Compound  Case  Theory  Remark  Binding energy of the Ru 3d5/2 photoemission line (zero at the Fermi level, calibrated using one measured line) [eV]  Ru 3d5/2 binding energy shift relative to the substrate peak [eV]
Ru(0001) with one hcp-bound O atom per four top-layer Ru atoms (2×2 periodicity)  surface Ru atom (bonded to O and 9 Ru, and to C of the adsorbate; 1.1 Å below the adsorbate-free surface's top heavy atom; one of 2 alike) beside intact adsorbed CF, at a coverage of 0.99/nm²  RPBE ΔSCF on r²SCAN+rVV10 geometries  its lab check passed, but had no case like this; at best metastable, as a reacted form is lower  280.10  0.11